Simulation summary

RPBE on r2SCAN+rVV10 geometries gives WZ Zn₀.₆₇Mg₀.₃₃O(0001) between (0001)-oriented titanium plates with no voltage across them (8 cation planes thick, ordered alloy with zigzag chains of the rarer cation, hcp Ti strained to fit the film, single domain) (remark: the same calculation in r2SCAN+rVV10 missed its lab check; an electrode reconstructed; an interface reacted; a band edge is near the Fermi level in r2SCAN+rVV10, so carriers may spill into the film; includes any change in the interface's bonding) a change in the electron barrier on polarization switching (pointing away from the electrode minus toward it) of -0.23 eV.

rev-vdW-DF2 predicts that the band of the antisymmetric C-H stretch of CH3 bonded to N (the 2nd highest in wavenumber of 3 such; 2 modes per cell) at the reacting site after the step SiMe2(NMe2)2 → SiMe2(NMe2)* + NMe2* on pristine m-HfO₂(1̄11) surface (1.3 nm² cell) (remark: such values missed their lab check in r2SCAN+rVV10; the product may have lower forms) has a harmonic wavenumber (intensity-weighted mean) of 2973 cm-1.

transition-state theory with Eckart tunneling on PBE0-D3(BJ)//ωB97X-D3(BJ) predicts that the gas-phase abstraction WOF4 + SiCl3 → WOF3 + SiCl3F (remark: not checked against measurements; strong spin-orbit coupling is left out) has a log10 of the rate constant in cm³ molecule⁻¹ s⁻¹ (100 °C, high-pressure limit) of -18.2, a log10 of the rate constant in cm³ molecule⁻¹ s⁻¹ (200 °C, high-pressure limit) of -17.5, a log10 of the rate constant in cm³ molecule⁻¹ s⁻¹ (300 °C, high-pressure limit) of -17.0 and a log10 of the rate constant in cm³ molecule⁻¹ s⁻¹ (400 °C, high-pressure limit) of -16.6.

r2SCAN+rVV10 gives a surface F atom (bonded to B of the adsorbate; 1.1 Å above the adsorbate-free surface's top heavy atom) beside reacted BCl3 (split into BCl2F (with F from the slab, with no bond to the surface) and Cl (on Al)) on AlN(10-10), with one F on each top Al and one H on each top N (coverage 1.08 per nm²) (remark: other products may be lower) a bond length F-B (to the adsorbate) of 1.33 Å.

DD-r2SCAN predicts that the As_Ge-As_Ge associate in rutile GeO₂ (in its lowest form at each charge) (remark: not checked against measurements) has a lowest principal value of the elastic dipole (positive if it expands the crystal) (charge 0) of 10.1 eV, a middle principal value of the elastic dipole (positive if it expands the crystal) (charge 0) of 16.7 eV and a highest principal value of the elastic dipole (positive if it expands the crystal) (charge 0) of 22.9 eV.

HSE06 on r2SCAN+rVV10 geometries gives zb-AlN:Y with Y on 25% of cation sites (stress-free, one quasi-random Al36Y12N48 cell) (remark: not checked against measurements) a highest filled level relative to the wurtzite phase's (aligned at the anions) of -0.35 eV and a lowest empty level relative to the wurtzite phase's (aligned at the anions) of 0.07 eV.

harmonic transition-state theory on optB88-vdW//rev-vdW-DF2 gives cyclo[CCH₂CH₂CHCCH₂CHCH]_ads → cyclo[CCH₂CHCHCCH₂CHCH]_ads + H_ads at the rhodium (100) surface (remark: the same calculation in rev-vdW-DF2 missed its lab check on barriers) a log10 of the forward rate constant in s⁻¹ (200 °C) of 9.3, a log10 of the forward rate constant in s⁻¹ (300 °C) of 9.9, a log10 of the forward rate constant in s⁻¹ (400 °C) of 10.3 and a log10 of the backward rate constant in s⁻¹ (300 °C, per site at unit coverages) of 7.3.

r²SCAN predicts that In on Mo's site in MoN [Pnma] (rich limits set by the pure elements or spontaneous vacancies, ignoring other compounds) (remark: not checked against measurements; the perfect host can distort, which makes this less sure) has a solution energy (Mo-rich, In from bulk In) of 3.21 eV and a solution energy (N-rich, In from bulk In) of 2.18 eV.

HSE06 predicts that the W_Hf-N_O associate in ordered Hf₀.₅Zr₀.₅O₂ [Pc, monoclinic] (polar orthorhombic phase, Hf and Zr in alternate (001) planes, charge 0, spin 1/2, on the O site with 2 Hf and 1 Zr at a mean 2.11 Å, about C1 symmetry, nucleus: O with 1 Hf at 2.02 Å and 2 Zr at 2.03 to 2.14 Å, 2.77 Å from the atom with the most spin) has a principal ¹⁷O hyperfine value (smallest in size) of -18.6 MHz, a principal ¹⁷O hyperfine value (middle in size) of -18.8 MHz, a principal ¹⁷O hyperfine value (largest in size) of -26.0 MHz and a core-polarization part of the isotropic ¹⁷O hyperfine coupling of 1.39 MHz.

harmonic transition-state theory on rev-vdW-DF2 gives the reaction Si3H8* → SiH3SiH2SiH2* + H* on Ru/Si-terminated CsCl-type RuSi(110) precovered with 12.3 F per nm² (0.97 nm² cell) (remark: this method missed its lab check on clean surfaces' barriers; the surface itself rearranges; the layer rearranges into a lower form than its reference; an adsorbed state may be short-lived; it may split as it lands; the layer has a lower arrangement that the search missed; counts from the reactant's rearranged layer; may include a further rebuilding of the surface) a log10 of the forward rate constant in s⁻¹ (200 °C) of 8.7, a log10 of the forward rate constant in s⁻¹ (300 °C) of 9.5 and a log10 of the forward rate constant in s⁻¹ (400 °C) of 10.0.

harmonic transition-state theory on RPBE//rev-vdW-DF2 predicts that the reaction Ru(acac)2(CO)2* + H* → Ru(acac)(CO)2* + Hacac* on Ru(10-15) precovered with 8.9 H per nm² (1.69 nm² cell, Hacac: acetylacetone (enol), acac: acetylacetonate) (remark: DFT didn't follow the whole path; may be too fast, as any rise to the separated fragments isn't counted) has a log10 of the forward rate constant in s⁻¹ (200 °C, per site at unit coverages) of -0.2, a log10 of the forward rate constant in s⁻¹ (300 °C, per site at unit coverages) of 2.3 and a log10 of the forward rate constant in s⁻¹ (400 °C, per site at unit coverages) of 4.0.

r2SCAN on r2SCAN+rVV10 geometries predicts that the reaction As-Se + HF → As-F + H-Se of one molecule with one As-Se bond in glassy As₂Se₃ (at one 2.41 Å bond picked as typical, with the attacked As bonded to 3 Se, and the leaving Se to 2 As at an angle of 94° to the bond) (remark: not checked against measurements; a learned potential made the glass) has an energy of the molecule beside the bond before it reacts (relative to the free gas and the empty glass) of -0.30 eV.